{"compound": "amorphous HfO2 with 6.7 OH groups/nm²", "system": "surface Hf atom (bonded to 6 O, and to Br of the adsorbate; 3.1 Å below the adsorbate-free surface's top heavy atom) beside reacted SiBr4 (split into Br3Si (on O) and Br (on Hf)), 0.84 nm⁻² coverage", "method": "r²SCAN on r²SCAN+rVV10 geometries", "remark": "one small patch, and a learned potential made the glass; other products may be lower", "Bader charge of Hf (ground state) [e]": 2.63, "Bader charge of Hf (with the core hole, counting its charge) [e]": 2.72}